DFT results

Within r2SCAN+rVV10, the ML MoTe2/ZrTe2 interface is found to have a rigid work of separation of 0.271 J m⁻², a monolayer–substrate separation of 3.73 Å, a contact work function of 5.04 eV and a VL shift on addition of the two-dimensional layer of -0.167 eV.

the ML WSSe (Se side down)/Ti3C2Cl2 interface was studied in r2SCAN+rVV10, where its rigid work of separation equals 0.289 J m⁻², its monolayer–substrate separation equals 3.37 Å, its contact work function equals 4.54 eV and its VL shift on addition of the two-dimensional layer equals 0.800 eV.

the ML BiOCl/Nb(100) interface was studied in r2SCAN+rVV10 (remark: the sheet didn't stay whole), where its rigid work of separation equals 1.10 J m⁻², its monolayer–substrate separation equals 2.23 Å, its contact work function equals 3.85 eV and its VL shift on addition of the two-dimensional layer equals 0.287 eV.

the ML phosphorene/Sb(01-12) interface was studied in r2SCAN+rVV10, where its rigid work of separation equals 0.412 J m⁻², its monolayer–substrate separation equals 3.34 Å, its contact work function equals 4.30 eV and its VL shift on addition of the two-dimensional layer equals 0.209 eV.

the ML WS2/TiN(110) interface was studied in r2SCAN+rVV10, where its rigid work of separation equals 1.11 J m⁻², its monolayer–substrate separation equals 2.55 Å, its contact work function equals 3.07 eV and its VL shift on addition of the two-dimensional layer equals 1.09 eV.

monolayer WS2 on Bi(0001) was studied in r2SCAN+rVV10, where its rigid work of separation equals 0.282 J m⁻², its monolayer–substrate separation equals 3.31 Å, its contact work function equals 4.22 eV and its VL shift on addition of the two-dimensional layer equals -0.0315 eV.

Within r2SCAN+rVV10, the ML WSe2/VTe2 interface is found to have a rigid work of separation of 0.284 J m⁻², a monolayer–substrate separation of 3.68 Å, a contact work function of 4.83 eV and a VL shift on addition of the two-dimensional layer of -0.0310 eV.

Within r2SCAN+rVV10, monolayer SnS2 on ZrSiTe is found to have a rigid work of separation of 0.248 J m⁻², a monolayer–substrate separation of 3.48 Å, a contact work function of 4.91 eV and a VL shift on addition of the two-dimensional layer of 0.318 eV.